Computed values

Q: What does r²SCAN+rVV10 give for adsorption structure of H2 on bare, non-hydroxylated β-Ga2O3(010) (adsorbed as the whole molecule, 0.73 per square nanometre) (remark: the surface is metastable, as it has a lower form; at best metastable, as a reacted form is lower in r2SCAN+rVV10)?
A: The shortest H-Ga bond length between adsorbate and surface is 2.15 angstrom and the largest change in hydrogen-hydrogen bond length on adsorption is 0.023 angstrom.